Simulation summary

- intermetallic RhPtAl2 (Fm-3m): hybrid DFT (HSE06) density of states within about 0.2 eV of the Fermi level 0.495 states/eV per atom, mean Fermi velocity 6.630 10⁵ m/s
- Co2CrS4 (I-42m): r²SCAN+rVV10 (remark: doubtful) density of states within about 0.2 eV of the Fermi level 0.568 states/eV per atom, spin polarisation near the Fermi level -23.32 %, largest spin moment on one atom 1.841 μB